Simulation summary

* rutile stannic oxide (No. 136), In$_\text{Sn}$, in the growth environment that most promotes this defect: r2SCAN with HSE06 band edges (remark: further charges may be stable) formation energy with Fermi level at valence band top (charge +1) 2.57 eV, formation energy with Fermi level at valence band top (charge 0) 2.11 eV, formation energy with Fermi level at valence band top (charge -1) 2.96 eV